| crystal | space group | case | method | calculated band gap [eV] | experiment |
|---|---|---|---|---|---|
| americium oxybromide | - | atomically thin sheet, biaxially strained in plane by +0.75% | PBEsol+U | 1.7 | - |
| MnRu2Ga | R-3m | - | hybrid DFT (HSE06) | 0.0 | - |
| WTi2Si2C5 | R3m | P = 5 GPa | TM | 0.0 | - |
| Ba2RuNbO6 | P4/mmm | ordered P4/mmm structure with 67% unlike-atom pairs | DFT (PBEsol) | 0.0 | - |
| Y2ScAlO6 | R-3 | +0.8% uniaxial strain along [0001] | PBE0 | 7.0 | - |
| V3S | I-42m | - | AM05 | 0.0 | - |
| RuTiTaO6 | P42nm | -1% biaxial strain parallel to (001) | BEEF-vdW | 0.0 | - |
| Zn6STe5 | P3m1 | +3% biaxial strain in the (10-10) plane | r2SCAN50 | 3.6 | - |
| Ti4Mg3 | I4/mmm | - | DFT (r2SCAN) | 0.0 | - |
| Ti5WCo4 | P4/mmm | P = 10 GPa | DFT (PBEsol) | 0.0 | - |
| Ge2H12B2N2 | P21/c | at 3 GPa | GW (G0W0 from PBEsol) | 5.4 | - |
| TaFePt2 | I4/mmm | moments aligned ↑↑↓ | WC | 0.0 | - |
| Ag5HF4 | R-3m | - | hybrid DFT (HSE06) | 0.0 | - |
| Ca2Sb3AsP2 | P1 | same cell size and shape as Ba2Sb3AsP2 | DFT (PBEsol) | 0.0 | - |
| Hf2ZrCrN4 | Pmmm | - | PBEsol+DMFT | 0.0 | - |
| Ir5CoAl4 | P4/mmm | P = 20 GPa | OFR2 | 0.0 | - |
| alpha-lead dioxide | - | -1.6% axial strain in the [001] direction | DFT (PBEsol) | 0.0 | unstrained PbO2 (β, P42/mnm): optical gap 1.7 eV |
| Pt3Al | Pm-3m | -1.6% biaxial strain parallel to (110) | hybrid DFT (HSE06) | 0.0 | - |
| Cu2Ge2PBi3 | C2 | on the lattice of Cu2Sn2PBi3 | DFT (PBEsol) | 0.0 | - |
| RbClF6 | R-3m | same cell size and shape as KClF6 | DD-RSH-CAM | 7.1 | - |
| C26H16Te2 | P2/c | - | RS-DDH | 3.7 | - |
| InAs | P-6m2 | - | AM05 | 0.0 | InAs (zinc blende, F-43m): band gap 0.36 eV |
| InGa6N4As3 | R3m | -0.5% biaxial strain parallel to (0001) | hybrid DFT (HSE06) | 0.0 | - |
| AuTaCl6 | R-3 | - | DFT (r2SCAN) | 1.3 | - |
| Sr2CdSeO6 | Fm-3m | same cell size and shape as Ba2CdSeO6 | r2SCANh | 1.5 | - |
| La4ScGa3O12 | P-1 | same cell size and shape as La4AlGa3O12 | hybrid DFT (HSE06) | 6.2 | - |
| AgInOS | P21/c | same cell size and shape as AgGaOS | hybrid DFT (HSE06) | 1.3 | - |
| Pb3BiO6 | R-3 | - | hybrid DFT (HSE06) | 0.0 | - |
| FrCrS2 | R-3m | tetrahedral magnetic structure | DFT (PBEsol) | 1.1 | - |
| CaCrRh2 | P4/mmm | P = 3 GPa | DFT (PBEsol) | 0.0 | - |
| NbMn4Co | F-43m | - | GAM | 0.0 | - |
| Rb2AgLaCl6 | Fm-3m | +0.75% biaxial strain parallel to (110) | DFT (r2SCAN) | 4.0 | - |